Simulation summary

Er on Cd's site in zinc-blende CdS in F-43m was studied in hybrid DFT (HSE06), where its distance from the Er atom to its nearest neighbour, S (charge +1) equals 2.60 Å and its displacement of the Er atom from the lattice site (charge +1) equals 0.04 Å.